{"formula": "carbon grain-boundary diffusion along the CSL Σ5 (310)[001] symmetric tilt boundary in face-centred cubic rhodium", "xc": "DFT (r2SCAN)", "remark": "this method missed its lab check", "carbon interstitial migration energy in the [001] direction [eV]": 0.76, "carbon interstitial migration energy in the [1-30] direction [eV]": 0.94}
{"formula": "intergranular diffusion of carbon along the Σ5(310)[001] symmetrical tilt boundary of bcc niobium", "xc": "DFT (PBEsol)", "remark": "the same calculation in r2SCAN missed its lab check", "carbon interstitial migration energy in the [001] direction [eV]": 1.60, "carbon interstitial migration energy in the [1-30] direction [eV]": 1.60}